According to r2SCAN meta-GGA, a neutral Be vacancy (site 3 of 3) in Be3Nb (R-3m) (48-atom cell) has a density of states within about 0.4 eV of the Fermi level of 0.336 states/eV per atom. At the HSE12s level, Ti2RuPt5 (Pbam) shows a density of states within about 0.4 eV of the Fermi level of 0.414 states/eV per atom. At the r2SCAN+rVV10+SOC level, IrGe4 (P3_121, trigonal) shows a density of states within about 0.4 eV of the Fermi level of 0.215 states/eV per atom. According to HISS, an Al_Ge center in Ti2Ge (I4/mcm, tetragonal) (1/8 substitution) has a density of states within about 0.4 eV of the Fermi level of 0.369 states/eV per atom. At the DFT (PBEsol) level, a Mn_Cu center (site 1 of 3) in CoCu5Sn6 (R-3, rhombohedral) (1/20 substitution) shows a density of states within about 0.4 eV of the Fermi level of 0.465 states/eV per atom and a largest spin moment on one atom of 2.602 μB. At the HSE12s level, a neutral Ga vacancy in Ca2AuGa (P4/mmm) (32-atom cell) shows a density of states within about 0.4 eV of the Fermi level of 0.497 states/eV per atom. According to r2SCAN-L, Ni5Si2 (Cccm, orthorhombic) has a density of states within about 0.4 eV of the Fermi level of 0.603 states/eV per atom. At the DFT-LDA level, a W_Cr center in CrPt2Ni (P4/mmm, tetragonal) (25% W doping) shows a density of states within about 0.4 eV of the Fermi level of 1.034 states/eV per atom, a spin polarisation near the Fermi level of 54.86 %, a net spin moment of the cell of 9.244 μB and a largest spin moment on one atom of 2.973 μB. At the DFT-LDA level, Pt9CuIn2 (P4/mmm) shows a density of states within about 0.4 eV of the Fermi level of 0.842 states/eV per atom. According to DFT (PBEsol), a V_Cu^{0} center in Ba2Sr2Cu (P4/mmm, tetragonal) (30 atoms/cell) has a density of states within about 0.4 eV of the Fermi level of 1.191 states/eV per atom. According to r2SCAN meta-GGA, an Y_Sc^{0} center in YScPd2 (Fm-3m, cubic) (32 atoms/cell) has a density of states within about 0.4 eV of the Fermi level of 0.623 states/eV per atom. At the DFT (PBEsol) level, a V_Co^{0} center (site 1 of 2) in IrRhCoAl3 (Pmm2, orthorhombic) (48 atoms/cell) shows a density of states within about 0.4 eV of the Fermi level of 0.310 states/eV per atom and a largest spin moment on one atom of 0.000 μB. According to r2SCAN+D3(BJ)-ATM, Sr2Zn6Ga3 (P-62m) has a density of states within about 0.4 eV of the Fermi level of 0.383 states/eV per atom. At the vdW-DF2 level, a Rh_Ti center in Ti3Se4 (P6_3/m, hexagonal) (1/12 substitution) shows a density of states within about 0.4 eV of the Fermi level of 0.743 states/eV per atom. At the DFT (PBEsol) level, Sc5Zr3N8 (R-3m, rhombohedral) shows a density of states within about 0.4 eV of the Fermi level of 0.199 states/eV per atom. According to r2SCAN+SOC, a V_N^{0} center (site 2 of 6) in W5MoN6 (P3m1, trigonal) (48 atoms/cell) has a density of states within about 0.4 eV of the Fermi level of 0.637 states/eV per atom. At the r2SCAN meta-GGA level, a Co_i^{0} center in Y4Co4Ga (C2/m, monoclinic) (27 atoms/cell) shows a density of states within about 0.4 eV of the Fermi level of 1.000 states/eV per atom. According to r2SCAN meta-GGA, W substituting for Sc (site 2 of 2) in Sc6As5Te (C2/m) (1 in 18) has a density of states within about 0.4 eV of the Fermi level of 0.269 states/eV per atom. According to mBEEF, a Hf_Zr center (site 2 of 2) in Zr4GaC2P (P-6m2, hexagonal) (25% Hf doping) has a density of states within about 0.4 eV of the Fermi level of 0.353 states/eV per atom. At the DFT (PBEsol) level, Sr2CaIr (Pnma, orthorhombic) shows a density of states within about 0.4 eV of the Fermi level of 0.548 states/eV per atom. At the r2SCAN meta-GGA level, VMnIr2 (P4/mmm, tetragonal) (remark: doubtful) shows a density of states within about 0.4 eV of the Fermi level of 0.814 states/eV per atom, a spin polarisation near the Fermi level of -36.65 % and a largest spin moment on one atom of 3.215 μB. According to HSEsol, a neutral Pd vacancy in Pd4Zn2SnGe (P4/mmm) (32-atom cell) has a density of states within about 0.4 eV of the Fermi level of 0.311 states/eV per atom. According to BEEF-vdW, a Zr_Hf center in Al4Hf2NbC6 (R-3m, rhombohedral) (1/8 substitution) has a density of states within about 0.4 eV of the Fermi level of 0.190 states/eV per atom. According to DFT (PBEsol), a Ni_Fe center in orthorhombic iron tetraboride (1/8 substitution) has a density of states within about 0.4 eV of the Fermi level of 0.353 states/eV per atom. At the DFT (PBEsol) level, URh2Si2 (Fmmm, orthorhombic) shows a density of states within about 0.4 eV of the Fermi level of 1.512 states/eV per atom and a largest spin moment on one atom of 1.652 μB. In experiments on URh2Si2 (ThCr2Si2 type, I4/mmm), the ordered moment is 1.95 μB (for U). At the DFT (PBEsol) level, a V_Y^{0} center in YRh2Sn (P6_3/mmc, hexagonal) (32 atoms/cell) shows a density of states within about 0.4 eV of the Fermi level of 0.747 states/eV per atom. According to DFT (PBEsol), ordered TaW2.5Mo0.5N4 (P1, triclinic) has a density of states within about 0.4 eV of the Fermi level of 0.442 states/eV per atom. According to DFT-LDA, δ-AuSn (P63/mmc) has a density of states within about 0.4 eV of the Fermi level of 0.336 states/eV per atom. According to HSE06 hybrid DFT, a V_Cr^{0} center in CrPt3 (I4/mmm, tetragonal) (32 atoms/cell) has a density of states within about 0.4 eV of the Fermi level of 0.734 states/eV per atom, a spin polarisation near the Fermi level of 2.22 %, a net spin moment of the cell of 3.583 μB and a largest spin moment on one atom of 3.424 μB. According to rMS-RPBEl, Pd7Te (Fm-3m, cubic) has a density of states within about 0.4 eV of the Fermi level of 1.215 states/eV per atom. At the r2SCAN meta-GGA level, a Ta_Hf center in Hf3Ti3GeSi2 (P31m, trigonal) (1/9 substitution) shows a density of states within about 0.4 eV of the Fermi level of 0.514 states/eV per atom. At the HSE06 hybrid DFT level, a Ga_Zn center in La2Zn2In3 (P2_1/m, monoclinic) (1/8 substitution) (remark: doubtful: the average over energy may be far from the value at the Fermi level itself, and can even change the other way) shows a density of states within about 0.4 eV of the Fermi level of 0.306 states/eV per atom.